Computed values

Q: What does PBE give for ScGaAl2O6 (space group R3)?
A: The V/N is 10.1 Å³ per atom.

Q: What does PBE+D3(BJ) give for a neutral V_{C} center (site 2 of 2) in monoclinic ordered Si₂.₅Ge₀.₅C₂ (space group Cm, #8) (cell size N_atoms = 30)?
A: The near-Fermi-level density of states (DOS, window half-width ≈ 0.4 eV) is 0.112 states/eV per atom.